Crystal; Space group; Case; Theory; Remark; Result
calcite LuBO3; -; under biaxial strain of -1% in the (0001) plane; r²SCAN+D3(BJ); -; hole mass (harmonic mean over directions) 1.318 m_e
GaTlSTe; Pm; -; DFT-PBEsol; doubtful: the gap is so narrow that the bands may be inverted; hole mass (harmonic mean over directions) 0.767 m_e
GaSc3Y2N6; Cm; -; rev-vdW-DF2; -; hole mass (harmonic mean over directions) 0.515 m_e
NbTaAlYO8; P2; lattice fixed to that of YScTaNbO8; DFT-PBEsol; -; hole mass (harmonic mean over directions) 1.920 m_e
ordered Mg0.5Zn0.5Te; P3m1; -; DFT-PBEsol; -; hole mass (harmonic mean over directions) 0.300 m_e
In4Te2SeS; Pm; -; DFT-PBE; -; hole mass (harmonic mean over directions) 0.853 m_e
Al2GaAs3; Imm2; pressure: 3 GPa; DFT-PBEsol; -; hole mass (harmonic mean over directions) 0.202 m_e
ordered Sc0.5In0.5N; R-3m; -; DFT-r2SCAN; -; hole mass (harmonic mean over directions) 0.433 m_e
Ga4SrBaTe8; C2; -; DFT-PBE; doubtful: the gap is so narrow that the bands may be inverted; hole mass (harmonic mean over directions) 0.270 m_e
orthorhombic NaOH; -; under biaxial strain of +3% in the (001) plane; SCAN; -; hole mass (harmonic mean over directions) 1.488 m_e
La2LuAlO6; C2/m; -; LAK; -; hole mass (harmonic mean over directions) 1.408 m_e
Ba2Bi2O5; P21/c; +2.4% biaxial strain in the (001) plane; DFT-r2SCAN; -; "hole mass (harmonic mean over directions) 1.593 m_e; energy relative to the unstrained cell 6.932 meV/atom; mean in-plane stress, positive in tension 2.594 GPa"
MoWS2Se2; P-6m2; -; DFT (LDA); -; hole mass (harmonic mean over directions) 0.749 m_e
Sr3BaSi4N8; Cm; -; DFT-PBEsol; -; hole mass (harmonic mean over directions) 0.820 m_e
Hf3Ge3N8; R3; -; GLLB-SC; doubtful; hole mass (harmonic mean over directions) 1.374 m_e
CaF2; Pnma; -3% uniaxial strain along [010]; DFT-r2SCAN; doubtful; hole mass (harmonic mean over directions) 2.397 m_e
H2TaNbO6; R3; -; DFT-PBEsol; -; hole mass (harmonic mean over directions) 1.028 m_e
AlScO3; Imma; -; DFT-r2SCAN; -; hole mass (harmonic mean over directions) 1.312 m_e
Al2InP3; Cm; -; DFT-PBEsol; -; hole mass (harmonic mean over directions) 0.368 m_e
Al2GaBN4; Pm; -; revPBE+D3(BJ); -; hole mass (harmonic mean over directions) 0.608 m_e
MnSnSr2O6; P-3m1; -; DFT-PBEsol; not the ground state; "hole mass (harmonic mean over directions) 2.881 m_e; shear modulus (Hill average) 28.79 GPa; Young's modulus (Hill average) 76.16 GPa; elastic constant C11 129.6 GPa; elastic constant C12 38.89 GPa; elastic constant C13 19.20 GPa"
WO3; Pm-3m; +0.5% biaxial strain in the (001) plane; DFT-PBEsol; doubtful; hole mass (harmonic mean over directions) 1.698 m_e
Al4GaInN6; Cm; -1.5% axial strain in the [010] direction; DFT-PBEsol; doubtful; hole mass (harmonic mean over directions) 0.818 m_e
Al2O3; Ia-3; lattice fixed to that of Mn2O3; DFT-PBEsol; -; hole mass (harmonic mean over directions) 2.865 m_e
SnTiCaSrO6; Pmmm; pressure: 2.5 GPa; DFT-PBE; -; hole mass (harmonic mean over directions) 1.143 m_e
SrLaGaO4; I4mm; +0.75% biaxial strain in the (110) plane; DFT-PBEsol; doubtful; hole mass (harmonic mean over directions) 2.325 m_e
Ta2LuY5O14; C2/m; -; DFT-PBEsol; -; hole mass (harmonic mean over directions) 2.284 m_e
Cd3MgSn2O8; Pm; +1% biaxial strain in the (100) plane; PW91; doubtful; hole mass (harmonic mean over directions) 3.247 m_e
Sn2RbAs3O12; R-3; -; PBEsol+D3; doubtful; hole mass (harmonic mean over directions) 4.767 m_e
GaInBi2O6; P-6m2; -; DFT-PBEsol; -; hole mass (harmonic mean over directions) 1.241 m_e
AlCsSeTe; Fmmm; +3% axial strain in the [010] direction; optB88-vdW; doubtful; hole mass (harmonic mean over directions) 0.633 m_e
CdZn5S4Se2; P3m1; -; DFT-PBE; -; "hole mass (harmonic mean over directions) 0.342 m_e; shear modulus (Hill average) 27.22 GPa; Young's modulus (Hill average) 71.27 GPa; elastic constant C11 99.84 GPa; elastic constant C12 46.36 GPa"